DFT results

Sn2CGe (P3m1, No. 156), [0001] axis strained by +2%, remaining dimensions unchanged; AM05; density of states within about 0.2 eV of the Fermi level: 0.223 states/eV per atom; mean Fermi velocity: 4.004 10⁵ m/s; energy relative to the unstrained cell: 4.385 meV/atom; uniaxial stress, positive in tension: 3.011 GPa
FeNi3S8 (R-3, No. 148); DFT (PBE) (remark: doubtful: it includes the strain energy of another functional's geometry); formation energy: -0.28 eV/atom
BeNi (Pm-3m), +1.6% biaxial strain in the (001) plane; LAK; density of states within about 0.2 eV of the Fermi level: 0.434 states/eV per atom; mean Fermi velocity: 4.626 10⁵ m/s; energy relative to the unstrained cell: 3.152 meV/atom; mean in-plane stress, positive in tension: 3.852 GPa
Ba3HfF10 (Pmmm, No. 47), fixed Pb3HfF10 cell; BLYP (remark: doubtful); hole mass (harmonic mean over directions): 2.056 m_e
HfSe2 (Pa-3, No. 205); PET-OMAD-S+D3(BJ) (machine-learned potential); shear modulus (Hill average): 27.71 GPa; Young's modulus (Hill average): 75.71 GPa; energy relative to the octahedral (1T) structure: 282.1 meV/atom; Poisson's ratio (Hill average): 0.366; longitudinal speed of sound in a polycrystal: 3.979 km/s; transverse speed of sound in a polycrystal: 1.829 km/s
Ta2W2Mo (I4mm), +2% biaxial strain in the (001) plane; EAM (force field); volume: 16.9 Å³/atom
Ru3NiGeSi3 (Pm); r2SCAN meta-GGA; volume: 13.4 Å³/atom
LaCuPCl (R3m, No. 160); PBEsol0; calculated band gap: 3.50 eV